Computed values

Task: estimate the r2SCAN ΔSCF on r2SCAN+rVV10 geometries result for a Cl atom (bonded to Al; Cl-Al 2.18 Å) of intact adsorbed Al2Cl6 on adsorbate-free Cu(111) (coverage 1.14 × 10¹⁴ cm⁻²) (remark: its lab check passed, but had no case like this; partly dissociated, with a bond stretched by over 18%; at best metastable, as a reacted form is lower).
Answer: binding energy of the Cl 2p3/2 photoemission line (zero at the Fermi level, calibrated using one measured line) 198.43 eV

Task: estimate the RPBE on rescaled r2SCAN geometries result for a self-supporting film (orientation (100), thickness 1.42 nm) of Mo-Al compound Mo3Al in Pm-3n (11 atomic layers thick, Al/Mo-terminated on both sides, at 300 K, current parallel to the better-conducting in-plane <100> axis) (remark: not checked against measurements).
Answer: width-normalized ballistic conductance at ΔEF = -0.2 eV 9.01 G₀/nm, width-normalized ballistic conductance at ΔEF = -0.1 eV 10.1 G₀/nm, width-normalized ballistic conductance at ΔEF = +0.1 eV 10.5 G₀/nm and width-normalized ballistic conductance at ΔEF = +0.2 eV 11.2 G₀/nm

Task: estimate the binary-encounter-Bethe (BEB) theory on G0W0 levels//ωB97X-D3(BJ) result for gaseous WBr (name: tungsten monobromide) (remark: not checked against measurements).
Answer: total ionization cross section at an incident electron energy of 10 eV 0.741 Å², total ionization cross section at an incident electron energy of 12 eV 2.06 Å², total ionization cross section at an incident electron energy of 15 eV 4.38 Å², total ionization cross section at an incident electron energy of 20 eV 7.16 Å², total ionization cross section at an incident electron energy of 30 eV 10.1 Å² and total ionization cross section at an incident electron energy of 50 eV 11.6 Å²

Task: estimate the PBEsol ΔSCF on r2SCAN+rVV10 geometries result for a surface Hf atom (bonded to 5 O, and to F of the adsorbate; 0.8 Å below the adsorbate-free surface's top heavy atom) beside intact adsorbed XeF2 on clean (001)-oriented monoclinic HfO2 surface (coverage 0.95 × 10¹⁴ cm⁻²) (remark: its lab check passed, but had no case like this; the surface is metastable, as it has a lower form; its calibration, in a metal, may not carry over; at best metastable, as a reacted form is lower; less sure for a transition metal in a compound).
Answer: Hf 4f7/2 binding energy (referenced to the vacuum level of the adsorbate-free surface, calibrated to one measured line) 21.93 eV

Q: What does r2SCAN+rVV10 give for the reaction Si-Si + H2S → Si-SH + H-Si of one molecule with one Si-Si bond in amorphous SiC:H with a hydrogen content of 42 at.% (simulation cell Si40C44H60) (at one 2.47 Å bond picked as typical, with the attacked Si bonded to 3 C and 1 Si, and the leaving Si to 3 C and 1 Si at angles of 101°, 110° and 119° to the bond, before the molecule comes) (remark: the glass is a bond-switching model)?
A: The Bader charge on the attacked Si atom is 2.02 e and the Bader charge on the leaving Si atom is 1.96 e.

Task: estimate the DFT-r2SCAN result for vacancy-mediated migration of Ta in Ni-Al compound Ni2Al3 in P-3m1 (substitutional on the Ni site, paired with V_Ni).
Answer: net atomic charge of Ta from Bader analysis, lowest-energy state -0.64 e, Ta magnetic moment in the lowest-energy configuration 0 μ_B, relaxation volume in the lowest-energy state 7.7 Å³, nearest tantalum-aluminum separation in the lowest-energy state 2.60 Å and nearest tantalum-nickel separation in the lowest-energy state 2.77 Å

Task: estimate the HISS result for a near-interface Ga dangling bond (3 × N back bonds) with NH2 added, SiO2 on polar GaN faces (0.6 Å from the SiO2/Ga-face GaN(0001) interface (interface 1), on the GaN side) (remark: one site in one model; a lower structure may be missing; the passivant also bonds to other atoms; its depth differs with its charge; the same calculation in HSE06 missed its lab check).
Answer: (+2/0) charge transition level above the VBM of GaN 1.05 eV

Q: What does PBEsol on HSE06 geometries give for Si on C's site next to a vacancy of C in C in Fd-3m (charge 0, spin 1, about D3d symmetry, nucleus: Si with 6 C at 1.98 to 1.99 Å, part of the defect, 1.98 Å from the atom with the most spin) (remark: the isotropic part lacks core polarization)?
A: The isotropic hyperfine constant a(²⁹Si) is 37.1 MHz and the b(²⁹Si) (A∥ = a + 2b) is -0.88 MHz.